Computed values

compound	case	method	remark	result
gaseous Ir(acac)(C4H6)	name: (acetylacetonato)(butadiene)iridium	PBE0-D3(BJ)//ωB97X-D3(BJ)	not checked against measurements	ionization energy without geometry relaxation 7.11 eV; IE_ad 6.93 eV; adiabatic electron affinity 0.24 eV; vertical detachment energy of the anion 0.47 eV
CuAu-I Ga0.5Al0.5As	interstitial Mo, chemically ordered alloy	r²SCAN	the spin is unsure; a lower state may be missing	number of singly occupied orbitals in the +2 charge state 2; number of singly occupied orbitals in the +1 charge state 1; number of singly occupied orbitals in the 0 charge state 0.0; Mo site-projected magnetic moment inside the PAW augmentation sphere, defect charge +2 1.43 μ_B; Mo site-projected magnetic moment inside the PAW augmentation sphere, defect charge +1 0.70 μ_B